crystal; space group; functional; zz component of the Y electric-field-gradient tensor in its principal axis system [×10²¹ V/m²]; η_Q(Y)
Gd5YN6; C2/m, no. 12; DFT (r2SCAN); -0.08; 0.48